At the B3LYP-D4/C-PCM with 12 explicit outer waters level, the aqueous species HfCl₃(OH)₃²⁻ (octahedral, singlet) shows a mean Hf–Cl bond distance of 2.608 Å, an average Hf–O distance to the hydroxo ligands of 2.035 Å, a number of solute–outer water hydrogen bonds with the solute as donor of 3 and a count of accepted hydrogen bonds from outer-sphere water of 8.